Calculated properties

Compound  System  Theory  Remark  Result
alpha-cristobalite SiO2 (101) surface carrying 4.9 × 10¹⁴ single silanols/cm²  band of the O-H stretch of weakly hydrogen-bonded OH bonded to Si (one mode per cell) at the reacting site after the step Y-O-H* + HfCl4 → Y-O-HfCl3* + HCl (earlier: YCp3 binds at O-H and loses Cp as CpH, then H2O replaces the grafted group's Cp with OH, releasing CpH (twice)), simulation cell of 1.6 nm²  DFT-PBEsol  not checked against measurements; another conformer than in r2SCAN+rVV10; one OH had gained or lost an atom beforehand, which the equation doesn't show; the product may have lower forms; rough, from few k-points  IR intensity per cell summed over both in-plane directions 310 km/mol
Ru(0001) covered by a quarter monolayer of hcp-hollow O in a (2×2) structure  band of the bend of CH bonded to two C and Pt (mixed with the C-C stretch of CH bonded to two C and Pt; the highest in wavenumber of 7 such; one mode per cell) at the reacting site after the step Pt(MeCp)Me3 → Pt(MeCp)Me2* + Me*, simulation cell of 1.0 nm²  DFT-PBEsol  not checked against measurements; the product may have lower forms  out-of-plane IR intensity per cell 0.0 km/mol
bare InP(110)  band of the rock of CH3 bonded to Si (mixed with the antisymmetric Si-C stretch of CH3 bonded to Si; the 4th highest in wavenumber of 4 such; 2 modes per cell) at the reacting site after the step SiMe3(NMe2) → SiMe3* + NMe2*, 1.5 nm² cell  rev-vdW-DF2  not checked against measurements; the product may have lower forms  out-of-plane IR intensity per cell 0.5 km/mol
a-InGaZnO4 (6.9 OH/nm²)  band of the O-H stretch of weakly hydrogen-bonded OH bonded to Ga (one mode per cell) at the reacting site before the step O-H* + O-ZnEt* → (O)2Zn* + C2H6 (earlier: ZnEt2 binds at O-H and loses Et as C2H6), simulation cell of 1.2 nm²  DFT-PBEsol  not checked against measurements; one small patch, and a learned potential made the glass; rough, from few k-points  IR intensity per cell summed over both in-plane directions 440 km/mol
β-Si3N4(0001) with 6.0 NH2/nm² and 6.0 NH/nm²  band of the C-C stretch of C bonded to three C and Ru (mixed with the antisymmetric deformation of CH3 bonded to C; one mode per cell) at the reacting site after the step Ru(dmbd)(CO)3 → Ru(dmbd)(CO)2* + CO (dmbd = 2,3-dimethylbutadiene), simulation cell of 1.5 nm²  rev-vdW-DF2  not checked against measurements; the product may have lower forms  out-of-plane IR intensity per cell 0.0 km/mol
hydroxylated hexagonal La2O3(0001) surface with 10.0 OH/nm²  band of the bend of OH bonded to Hf and two La (the highest in wavenumber of 4 such; one mode per cell) at the reacting site before the step O-HfCl3* + H2O → O-HfCl2(OH)* + HCl (earlier: HfCl4 binds at O-H and loses Cl as HCl), simulation cell of 1.2 nm²  DFT-PBEsol  not checked against measurements; one of several forms of this termination  out-of-plane IR intensity per cell 34 km/mol
H-passivated Si(100)-2×1 surface made up of H–Si–Si–H dimers  band of the skeletal bend at Si bonded to C, two O and Si (mixed with the motion of the slab's own bonds; the 3rd highest in wavenumber of 3 such; one mode per cell) at the reacting site after the step Si-H* + SiPh(OMe)3 → Si-SiPh(OMe)2* + MeOH, simulation cell of 1.2 nm²  DFT-PBEsol  not checked against measurements; the product may have lower forms; less sure, as it couples to atoms that were held; rough, from few k-points  IR intensity per cell summed over both in-plane directions 7.3 km/mol
bare GaN(10-10) surface  band of the rock of CH3 bonded to Si (the 3rd highest in wavenumber of 3 such; one mode per cell) at the reacting site after the step SiMe3(NMe2) → SiMe3* + NMe2*, simulation cell of 1.0 nm²  DFT-PBEsol  not checked against measurements; the product may have lower forms  out-of-plane IR intensity per cell 0.0 km/mol
bare TiN(100) surface  band of the Mo-O stretch of O bonded to Mo and Ti (mixed with the Ti-O stretch of O bonded to Mo and Ti; the lower in wavenumber of 2 such; one mode per cell) at the reacting site after the step MoO2Cl2 → MoO2Cl* + Cl*, simulation cell of 1.2 nm²  DFT-PBEsol  not checked against measurements; the product may have lower forms  out-of-plane IR intensity per cell 9.4 km/mol
bare rhodium (111) substrate  band of the antisymmetric Rh-O stretch of O bonded to C and three Rh (mixed with the skeletal bend at Rh bonded to O and 9 Rh; the lower in wavenumber of 2 such; one mode per cell) at the reacting site before the step OMe* + H* → MeOH (earlier: MeOH dissociates at a bond to H), simulation cell of 1.0 nm²  DFT-PBEsol  not checked against measurements  out-of-plane IR intensity per cell 0.1 km/mol
hydroxylated monoclinic HfO2(-111), with 2.3 terminal OH and 2.3 bridging OH per nm²  band of the Hf-O stretch of OH bonded to two Hf (mixed with the antisymmetric W-F stretch of F bonded to Hf and W; antisymmetric Hf-O stretch of O bonded to three Hf and W; the lower in wavenumber of 2 such; one mode per cell) at the reacting site after the step O-H* + WF6 → O-WF5* + HF, 1.3 nm² cell  rev-vdW-DF2  not checked against measurements; other bonds also changed, which the equation doesn't show; the product may have lower forms; less sure, as it couples to atoms that were held  out-of-plane IR intensity per cell 0.1 km/mol
hydroxylated α-Al2O3(1-102), with 4.1 terminal OH and 4.1 bridging OH per nm²  band of the O-H stretch of hydrogen-bonded OH bonded to three Al (the lower in wavenumber of 2 such; one mode per cell) at the reacting site after the step O-H* + HfCl4 → O-HfCl3* + HCl, 1.2 nm² cell  rev-vdW-DF2  not checked against measurements; the product may have lower forms  out-of-plane IR intensity per cell 120 km/mol
AlN(10-10), with one NH2 on each top Al and one H on each top N  band of the torsion of NH2 bonded to Al (mixed with the wag of NH2 bonded to Al; rock of NH2 bonded to Al; one mode per cell) at the reacting site before the step N-H* + HfCl4 → N-HfCl3* + HCl, 0.9 nm² cell  r2SCAN+rVV10  not checked against measurements; less sure, as it couples to atoms that were held  out-of-plane IR intensity per cell 15 km/mol
bare molybdenum (110) substrate  band of the wag of CH2 bonded to C and Ru (the higher in wavenumber of 2 such; one mode per cell) at the reacting site after the step Ru(dmbd)(CO)3 → Ru(dmbd)(CO)2* + CO* (dmbd = 2,3-dimethylbutadiene), simulation cell of 1.1 nm²  r2SCAN+rVV10  not checked against measurements; the product may have lower forms  out-of-plane IR intensity per cell 0.2 km/mol
Ge(100)-(2×1), with one OH and one H on each dimer, and every OH on the same side of the row  band of the rock of CH3 bonded to C (mixed with the rock of CH3 bonded to N; C-C stretch of CH3 bonded to C; the higher in wavenumber of 2 such; 4 modes per cell) at the reacting site after the step O-H* + Hf(NEtMe)4 → O-Hf(NEtMe)3* + HNEtMe, 1.3 nm² cell  DFT-PBEsol  not checked against measurements; the product may have lower forms  out-of-plane IR intensity per cell 6.2 km/mol
Si0.5Ge0.5(100), with OH on each dimer's Si and H on its Ge, on alternate sides of the row  band of the bend of GeH bonded to three Si (2 modes per cell) at the reacting site before the step O-H* + MoO2Cl2 → O-MoO2Cl* + HCl, 1.2 nm² cell  DFT-PBEsol  not checked against measurements; one random arrangement of the alloy; rough, from few k-points  IR intensity per cell summed over both in-plane directions 660 km/mol